Calculated properties

When Zn4CdMgS6 [Cm] is calculated with PBEsol+D3, the mh* (harmonic average over directions) is 0.464 m0. When Mg2Sr3Ba3 [Immm] is calculated with SG4, the density of states within about 0.2 eV of the Fermi energy is 1.177 states/eV per atom. We ran DFT-HSE06 on PbFCl-type NdSeF and found that its theoretical band gap is 1.65 eV. We ran DFT-HSE06 on the (10-10) surface of Cd3S2Te [P63mc] (3.7 Å film) and found that its ⟨dNN⟩ is 2.511 angstrom, its film thickness measured between the outermost atomic centers is 3.174 angstrom and its minimum interatomic distance is 2.451 angstrom. We ran HISS on the (100) Al3Ga2O8 surface [C2/m] (slab thickness = 13.5 Å) and found that its WF is 8.29 eV. We ran rSCAN on a neutral Sn vacancy (next to 4 S and 2 Se) in a sheet of SnSSe (vs. pure elements, 24 atoms/cell) (remark: doubtful: it includes the strain energy of another functional's geometry) and found that its E_f is 4.42 eV. We ran DFT-HSE06 on the (100) surface of RuN2 [Pnnm] (6.1 Å film) and found that its WF is 4.69 eV. We ran HLE17 on Mg6S5Te [C222] (remark: doubtful) and found that its mh* (harmonic average over directions) is 1.352 m0. When Sr3BaO3 [R3m] is calculated with SCAN (remark: doubtful: it includes the strain energy of another functional's geometry), the Ba4O3–Sr4O3 mixing energy (P-43m endmembers as reference) is 9.272 meV atom⁻¹. We ran DFT-r2SCAN on P at the Se position (next to 1 Hf and 2 Ti) in a sheet of VTi2HfSe8 (1/16 substitution) and found that its density of states within about 0.4 eV of the Fermi energy is 0.306 states/eV per atom, its spin polarization near the Fermi level is 51.69 %, its total spin magnetic moment of the cell is 1.779 μB and its maximum site-projected spin moment is 1.266 μB. When Sn2Sc6Si [P-62m] is calculated with DFT-PBEsol, the c33 is 96.80 GPa, the c44 is 56.33 GPa, the Poisson's ratio (Voigt–Reuss–Hill average) is 0.263, the longitudinal acoustic velocity (polycrystalline average) is 5.570 km s⁻¹, the aggregate shear-wave velocity VS is 3.159 km s⁻¹ and the Debye temperature (elastic) is 374.6 K. We ran rVV10 on Na at the Ta position (site 2 of 2) in 6R-tantalum disulfide (1/8 substitution) and found that its ΔE_sub is 3.12 eV.